Computed values

r2SCAN gives a self-trapped electron in CuAu-ordered Ga₂AsP (remark: no self-trapped carrier was found) a trapping energy of 0.00 eV. r2SCAN with HSE06 band edges gives a N_C center in MgB₂C₂ (No. 64) (crystallographic site 8e, x/a = 0.25, y/b = 0.43, z/c = 0.25) a transition level above valence band (+1/0) of 1.84 eV and a transition level below conduction band (+1/0) of 0.05 eV.